DFT results

formula & space group & system & functional & remark & formation energy [eV/atom] \\
\hline
ordered Ge0.5Si0.5O2 & Cmmm, #65 & - & r²SCAN & - & -2.4 \\
NiPd5Ge3 & Amm2, #38 & - & TPSS & - & -0.5 \\
AlInTe3 & Cm, #8 & - & PBE+D3(BJ) & - & -0.3 \\
Sn4S4SeTe3 & Pm, #6 & - & PBE & doubtful: it includes the strain energy of another functional's geometry & -0.1 \\
Sn2Ag3Ni3 & Pm, #6 & - & PET-OMat-S (machine-learned potential) & - & 0.0 \\
NbZrHf2O8 & P-4m2, #115 & - & PBE & doubtful: it includes the strain energy of another functional's geometry & -3.2 \\
Fe3Ni3O8 & Imm2 & - & LDA & doubtful: it includes the strain energy of another functional's geometry & -1.4 \\
Zr2N2O & P2_1/m, #11 & started as P21/m & PBE & - & -2.0 \\